{"compound": "HfSnS2Se2", "space_group": "P3m1, No. 156", "system": "I incorporated on the S sublattice (next to 3 Hf), 1/8 substitution", "method": "PBE+D3(BJ)", "substitution energy [eV]": 0.7}
{"compound": "In4GaSb5", "space_group": "Cm", "method": "PBE", "formation energy [eV per atom]": -0.1}
{"compound": "ordered Sc0.6In0.4N", "space_group": "C2/m, No. 12", "system": "Zr incorporated on the In sublattice, 1/6 substitution", "method": "PBEsol", "substitution energy [eV]": -4.1}
{"compound": "In4TeSe2S", "space_group": "Pm, No. 6", "method": "PBEsol+D3(BJ)", "calculated band gap [eV]": 0.4}